Calculated properties

In₂SeS (space group P3̄m1, #164) by PBE+D4 (remark: without LO-TO splitting) => highest Γ-point phonon frequency 278 cm-1
half-Heusler ZrPdSn, (111) plane strained biaxially by -1.5% by GW (G0W0@PBE) => theoretical direct band gap 1.471 eV